Task: estimate the DFT (PBEsol) result for a thin (001)-oriented layer of IrLaGe2 (thickness ≈ 9 Å, Ni substituted for the outermost Ir).
Answer: electronic density of states near the Fermi level (within about 0.2 eV) 0.535 states/eV per atom

Task: estimate the r2SCAN+D3(BJ) result for Mo substituting for Ge in GeSe2 (space group I-42d) (1 in 10).
Answer: substitutional energy 0.73 eV